1. amorphous 61.3Ta<sub>2</sub>O<sub>5</sub>–31.9HfO<sub>2</sub>–6.7La<sub>2</sub>O<sub>3</sub> (mol%): r2SCAN+rVV10 (remark: a learned potential made the glass; this method failed its lab check; its conductivities tend to be low) 600 K thermal conductivity by the Allen-Feldman (AF) method 0.782 W/(m K)
2. amorphous 55.1HfO<sub>2</sub>–32.6TiO<sub>2</sub>–12.4Al<sub>2</sub>O<sub>3</sub> (mol%): r2SCAN+rVV10 (remark: a learned potential made the glass; this method failed its lab check; its conductivities tend to be low) 100 K thermal conductivity by the Allen-Feldman (AF) method 0.380 W/(m K), 150 K thermal conductivity by the Allen-Feldman (AF) method 0.562 W/(m K), 200 K thermal conductivity by the Allen-Feldman (AF) method 0.707 W/(m K), 250 K thermal conductivity by the Allen-Feldman (AF) method 0.816 W/(m K), 400 K thermal conductivity by the Allen-Feldman (AF) method 0.999 W/(m K), 500 K thermal conductivity by the Allen-Feldman (AF) method 1.06 W/(m K)
3. a-C<sub>84</sub>H<sub>16</sub> (density 2.665 g/cm³): r2SCAN+rVV10 (remark: a learned potential made the glass; the glass is under strong stress; this method failed its lab check; its conductivities tend to be low) 100 K thermal conductivity by the Allen-Feldman (AF) method 0.429 W/(m K), 150 K thermal conductivity by the Allen-Feldman (AF) method 0.803 W/(m K), 200 K thermal conductivity by the Allen-Feldman (AF) method 1.18 W/(m K), 250 K thermal conductivity by the Allen-Feldman (AF) method 1.52 W/(m K), 400 K thermal conductivity by the Allen-Feldman (AF) method 2.28 W/(m K), 500 K thermal conductivity by the Allen-Feldman (AF) method 2.59 W/(m K)
4. a-Ge<sub>5</sub>S<sub>81</sub>Te<sub>14</sub>: r2SCAN+rVV10 (remark: a learned potential made the glass; this method failed its lab check; its conductivities tend to be low) 100 K thermal conductivity by the Allen-Feldman (AF) method 0.140 W/(m K), 150 K thermal conductivity by the Allen-Feldman (AF) method 0.149 W/(m K), 200 K thermal conductivity by the Allen-Feldman (AF) method 0.153 W/(m K), 250 K thermal conductivity by the Allen-Feldman (AF) method 0.155 W/(m K), 400 K thermal conductivity by the Allen-Feldman (AF) method 0.158 W/(m K), 500 K thermal conductivity by the Allen-Feldman (AF) method 0.158 W/(m K)
5. amorphous 88.3SiO<sub>2</sub>–11.7Li<sub>2</sub>O (mol%): r2SCAN+rVV10 (remark: a learned potential made the glass; this method failed its lab check; its conductivities tend to be low) 100 K thermal conductivity by the Allen-Feldman (AF) method 0.457 W/(m K), 150 K thermal conductivity by the Allen-Feldman (AF) method 0.648 W/(m K), 200 K thermal conductivity by the Allen-Feldman (AF) method 0.784 W/(m K), 250 K thermal conductivity by the Allen-Feldman (AF) method 0.882 W/(m K), 400 K thermal conductivity by the Allen-Feldman (AF) method 1.06 W/(m K), 500 K thermal conductivity by the Allen-Feldman (AF) method 1.12 W/(m K)
6. amorphous Hf70Sc18Al12 oxynitride with 50% N: r2SCAN+rVV10 (remark: a learned potential made the glass; this method failed its lab check; its conductivities tend to be low) 600 K thermal conductivity by the Allen-Feldman (AF) method 0.958 W/(m K)
7. amorphous 64.1HfO<sub>2</sub>–25.4ZrO<sub>2</sub>–10.5La<sub>2</sub>O<sub>3</sub> (mol%): r2SCAN+rVV10 (remark: a learned potential made the glass; this method failed its lab check; its conductivities tend to be low) 100 K thermal conductivity by the Allen-Feldman (AF) method 0.401 W/(m K), 150 K thermal conductivity by the Allen-Feldman (AF) method 0.550 W/(m K), 200 K thermal conductivity by the Allen-Feldman (AF) method 0.660 W/(m K), 250 K thermal conductivity by the Allen-Feldman (AF) method 0.738 W/(m K), 400 K thermal conductivity by the Allen-Feldman (AF) method 0.861 W/(m K), 500 K thermal conductivity by the Allen-Feldman (AF) method 0.899 W/(m K)
8. a-Al<sub>0.67</sub>La<sub>0.33</sub>O<sub>0.782</sub>N<sub>0.479</sub>: r2SCAN+rVV10 (remark: a learned potential made the glass; this method failed its lab check; its conductivities tend to be low) 100 K thermal conductivity by the Allen-Feldman (AF) method 0.359 W/(m K), 150 K thermal conductivity by the Allen-Feldman (AF) method 0.539 W/(m K), 200 K thermal conductivity by the Allen-Feldman (AF) method 0.676 W/(m K), 250 K thermal conductivity by the Allen-Feldman (AF) method 0.777 W/(m K), 400 K thermal conductivity by the Allen-Feldman (AF) method 0.941 W/(m K), 500 K thermal conductivity by the Allen-Feldman (AF) method 0.993 W/(m K)
9. amorphous 37.7SnO<sub>2</sub>–18.2In<sub>2</sub>O<sub>3</sub>–32.5ZnO–11.7Ga<sub>2</sub>O<sub>3</sub> (mol%): r2SCAN+rVV10 (remark: a learned potential made the glass; this method failed its lab check; its conductivities tend to be low) 600 K thermal conductivity by the Allen-Feldman (AF) method 0.905 W/(m K)
10. amorphous Ge18Se50Te32: r2SCAN+rVV10 (remark: a learned potential made the glass; this method failed its lab check; its conductivities tend to be low) 600 K thermal conductivity by the Allen-Feldman (AF) method 0.126 W/(m K)
11. a-Si<sub>0.42</sub>Al<sub>0.23</sub>Ba<sub>0.23</sub>Sr<sub>0.12</sub>O<sub>0.705</sub>N<sub>0.554</sub>: r2SCAN+rVV10 (remark: a learned potential made the glass; this method failed its lab check; its conductivities tend to be low) 100 K thermal conductivity by the Allen-Feldman (AF) method 0.321 W/(m K), 150 K thermal conductivity by the Allen-Feldman (AF) method 0.442 W/(m K), 200 K thermal conductivity by the Allen-Feldman (AF) method 0.529 W/(m K), 250 K thermal conductivity by the Allen-Feldman (AF) method 0.592 W/(m K), 400 K thermal conductivity by the Allen-Feldman (AF) method 0.701 W/(m K), 500 K thermal conductivity by the Allen-Feldman (AF) method 0.738 W/(m K)
12. a-As<sub>7</sub>Ge<sub>7</sub>Te<sub>63</sub>S<sub>23</sub>: r2SCAN+rVV10 (remark: a learned potential made the glass; the alloy has partly unmixed; this method failed its lab check; its conductivities tend to be low) 100 K thermal conductivity by the Allen-Feldman (AF) method 0.131 W/(m K), 150 K thermal conductivity by the Allen-Feldman (AF) method 0.136 W/(m K), 200 K thermal conductivity by the Allen-Feldman (AF) method 0.138 W/(m K), 250 K thermal conductivity by the Allen-Feldman (AF) method 0.139 W/(m K), 400 K thermal conductivity by the Allen-Feldman (AF) method 0.141 W/(m K), 500 K thermal conductivity by the Allen-Feldman (AF) method 0.141 W/(m K)
13. amorphous Al93Hf7 oxide: r2SCAN+rVV10 (remark: a learned potential made the glass; this method failed its lab check; its conductivities tend to be low) 600 K thermal conductivity by the Allen-Feldman (AF) method 1.70 W/(m K)
14. amorphous La60Ta40 oxide: r2SCAN+rVV10 (remark: a learned potential made the glass; this method failed its lab check; its conductivities tend to be low) 600 K thermal conductivity by the Allen-Feldman (AF) method 0.766 W/(m K)
15. amorphous 30.5Bi<sub>2</sub>O<sub>3</sub>–25.8Ta<sub>2</sub>O<sub>5</sub>–43.8HfO<sub>2</sub> (mol%): r2SCAN+rVV10 (remark: a learned potential made the glass; this method failed its lab check; its conductivities tend to be low) 600 K thermal conductivity by the Allen-Feldman (AF) method 0.763 W/(m K)
16. a-Al<sub>0.73</sub>La<sub>0.27</sub>O<sub>0.644</sub>N<sub>0.571</sub>: r2SCAN+rVV10 (remark: a learned potential made the glass; this method failed its lab check; its conductivities tend to be low) 100 K thermal conductivity by the Allen-Feldman (AF) method 0.369 W/(m K), 150 K thermal conductivity by the Allen-Feldman (AF) method 0.563 W/(m K), 200 K thermal conductivity by the Allen-Feldman (AF) method 0.712 W/(m K), 250 K thermal conductivity by the Allen-Feldman (AF) method 0.821 W/(m K), 400 K thermal conductivity by the Allen-Feldman (AF) method 1.00 W/(m K), 500 K thermal conductivity by the Allen-Feldman (AF) method 1.06 W/(m K)
17. amorphous 45.1Ga<sub>2</sub>O<sub>3</sub>–18.9In<sub>2</sub>O<sub>3</sub>–36.1ZnO (mol%): r2SCAN+rVV10 (remark: a learned potential made the glass; this method failed its lab check; its conductivities tend to be low) 100 K thermal conductivity by the Allen-Feldman (AF) method 0.461 W/(m K), 150 K thermal conductivity by the Allen-Feldman (AF) method 0.600 W/(m K), 200 K thermal conductivity by the Allen-Feldman (AF) method 0.692 W/(m K), 250 K thermal conductivity by the Allen-Feldman (AF) method 0.754 W/(m K), 400 K thermal conductivity by the Allen-Feldman (AF) method 0.851 W/(m K), 500 K thermal conductivity by the Allen-Feldman (AF) method 0.880 W/(m K)
18. amorphous Hf38Zr24Ta21Nb17 oxide: r2SCAN+rVV10 (remark: a learned potential made the glass; this method failed its lab check; its conductivities tend to be low) 100 K thermal conductivity by the Allen-Feldman (AF) method 0.405 W/(m K), 150 K thermal conductivity by the Allen-Feldman (AF) method 0.560 W/(m K), 200 K thermal conductivity by the Allen-Feldman (AF) method 0.677 W/(m K), 250 K thermal conductivity by the Allen-Feldman (AF) method 0.763 W/(m K), 400 K thermal conductivity by the Allen-Feldman (AF) method 0.905 W/(m K), 500 K thermal conductivity by the Allen-Feldman (AF) method 0.950 W/(m K)
19. amorphous Bi53Pb33Ta14 oxide: r2SCAN+rVV10 (remark: a learned potential made the glass; this method failed its lab check; its conductivities tend to be low) 100 K thermal conductivity by the Allen-Feldman (AF) method 0.236 W/(m K), 150 K thermal conductivity by the Allen-Feldman (AF) method 0.305 W/(m K), 200 K thermal conductivity by the Allen-Feldman (AF) method 0.355 W/(m K), 250 K thermal conductivity by the Allen-Feldman (AF) method 0.389 W/(m K), 400 K thermal conductivity by the Allen-Feldman (AF) method 0.442 W/(m K), 500 K thermal conductivity by the Allen-Feldman (AF) method 0.458 W/(m K)
20. amorphous 90.5Al<sub>2</sub>O<sub>3</sub>–9.5HfO<sub>2</sub> (mol%): r2SCAN+rVV10 (remark: a learned potential made the glass; this method failed its lab check; its conductivities tend to be low) 100 K thermal conductivity by the Allen-Feldman (AF) method 0.522 W/(m K), 150 K thermal conductivity by the Allen-Feldman (AF) method 0.856 W/(m K), 200 K thermal conductivity by the Allen-Feldman (AF) method 1.12 W/(m K), 250 K thermal conductivity by the Allen-Feldman (AF) method 1.32 W/(m K), 400 K thermal conductivity by the Allen-Feldman (AF) method 1.65 W/(m K), 500 K thermal conductivity by the Allen-Feldman (AF) method 1.76 W/(m K)
21. amorphous Al68P14Si11B7 oxide: r2SCAN+rVV10 (remark: a learned potential made the glass; this method failed its lab check; its conductivities tend to be low) 100 K thermal conductivity by the Allen-Feldman (AF) method 0.466 W/(m K), 150 K thermal conductivity by the Allen-Feldman (AF) method 0.693 W/(m K), 200 K thermal conductivity by the Allen-Feldman (AF) method 0.861 W/(m K), 250 K thermal conductivity by the Allen-Feldman (AF) method 0.983 W/(m K), 400 K thermal conductivity by the Allen-Feldman (AF) method 1.19 W/(m K), 500 K thermal conductivity by the Allen-Feldman (AF) method 1.26 W/(m K)
22. a-C<sub>56</sub>Si<sub>26</sub>H<sub>18</sub> (density 2.434 g/cm³): r2SCAN+rVV10 (remark: a learned potential made the glass; this method failed its lab check; its conductivities tend to be low) 100 K thermal conductivity by the Allen-Feldman (AF) method 0.404 W/(m K), 150 K thermal conductivity by the Allen-Feldman (AF) method 0.632 W/(m K), 200 K thermal conductivity by the Allen-Feldman (AF) method 0.798 W/(m K), 250 K thermal conductivity by the Allen-Feldman (AF) method 0.917 W/(m K), 400 K thermal conductivity by the Allen-Feldman (AF) method 1.11 W/(m K), 500 K thermal conductivity by the Allen-Feldman (AF) method 1.17 W/(m K)
23. amorphous 72SiO<sub>2</sub>–14.3B<sub>2</sub>O<sub>3</sub>–13.7ZnO (mol%): r2SCAN+rVV10 (remark: a learned potential made the glass; the cells have voids; this method failed its lab check; its conductivities tend to be low) 100 K thermal conductivity by the Allen-Feldman (AF) method 0.388 W/(m K), 150 K thermal conductivity by the Allen-Feldman (AF) method 0.526 W/(m K), 200 K thermal conductivity by the Allen-Feldman (AF) method 0.623 W/(m K), 250 K thermal conductivity by the Allen-Feldman (AF) method 0.695 W/(m K), 400 K thermal conductivity by the Allen-Feldman (AF) method 0.826 W/(m K), 500 K thermal conductivity by the Allen-Feldman (AF) method 0.876 W/(m K)
24. amorphous B45Si39H16 at 1.946 g/cm³: r2SCAN+rVV10 (remark: a learned potential made the glass; this method failed its lab check; its conductivities tend to be low) 600 K thermal conductivity by the Allen-Feldman (AF) method 0.584 W/(m K)
25. amorphous Ge10Te83S7: r2SCAN+rVV10 (remark: a learned potential made the glass; this method failed its lab check; its conductivities tend to be low) 600 K thermal conductivity by the Allen-Feldman (AF) method 0.132 W/(m K)
26. amorphous As26Te40Se34: r2SCAN+rVV10 (remark: a learned potential made the glass; this method failed its lab check; its conductivities tend to be low) 600 K thermal conductivity by the Allen-Feldman (AF) method 0.136 W/(m K)
27. amorphous Hf55Lu40Si5 oxynitride with 50% N: r2SCAN+rVV10 (remark: a learned potential made the glass; this method failed its lab check; its conductivities tend to be low) 600 K thermal conductivity by the Allen-Feldman (AF) method 0.835 W/(m K)
28. amorphous 80SiO<sub>2</sub>–14.3La<sub>2</sub>O<sub>3</sub>–5.7ZrO<sub>2</sub> (mol%): r2SCAN+rVV10 (remark: a learned potential made the glass; this method failed its lab check; its conductivities tend to be low) 600 K thermal conductivity by the Allen-Feldman (AF) method 0.810 W/(m K)
29. a-Ge<sub>49</sub>Se<sub>40</sub>Te<sub>11</sub>: r2SCAN+rVV10 (remark: a learned potential made the glass; this method failed its lab check; its conductivities tend to be low) 100 K thermal conductivity by the Allen-Feldman (AF) method 0.172 W/(m K), 150 K thermal conductivity by the Allen-Feldman (AF) method 0.184 W/(m K), 200 K thermal conductivity by the Allen-Feldman (AF) method 0.189 W/(m K), 250 K thermal conductivity by the Allen-Feldman (AF) method 0.192 W/(m K), 400 K thermal conductivity by the Allen-Feldman (AF) method 0.195 W/(m K), 500 K thermal conductivity by the Allen-Feldman (AF) method 0.195 W/(m K)
30. amorphous 57.1HfO<sub>2</sub>–25.4SiO<sub>2</sub>–5.8Al<sub>2</sub>O<sub>3</sub>–11.6TiO<sub>2</sub> (mol%): r2SCAN+rVV10 (remark: a learned potential made the glass; this method failed its lab check; its conductivities tend to be low) 100 K thermal conductivity by the Allen-Feldman (AF) method 0.343 W/(m K), 150 K thermal conductivity by the Allen-Feldman (AF) method 0.479 W/(m K), 200 K thermal conductivity by the Allen-Feldman (AF) method 0.582 W/(m K), 250 K thermal conductivity by the Allen-Feldman (AF) method 0.660 W/(m K), 400 K thermal conductivity by the Allen-Feldman (AF) method 0.793 W/(m K), 500 K thermal conductivity by the Allen-Feldman (AF) method 0.838 W/(m K)
31. amorphous C89Si11 at 3.115 g/cm³: r2SCAN+rVV10 (remark: a learned potential made the glass; this method failed its lab check; its conductivities tend to be low) 100 K thermal conductivity by the Allen-Feldman (AF) method 0.419 W/(m K), 150 K thermal conductivity by the Allen-Feldman (AF) method 0.770 W/(m K), 200 K thermal conductivity by the Allen-Feldman (AF) method 1.11 W/(m K), 250 K thermal conductivity by the Allen-Feldman (AF) method 1.42 W/(m K), 400 K thermal conductivity by the Allen-Feldman (AF) method 2.05 W/(m K), 500 K thermal conductivity by the Allen-Feldman (AF) method 2.30 W/(m K)
32. a-As<sub>38</sub>Se<sub>62</sub>: r2SCAN+rVV10 (remark: a learned potential made the glass; this method failed its lab check; its conductivities tend to be low) 600 K thermal conductivity by the Allen-Feldman (AF) method 0.157 W/(m K)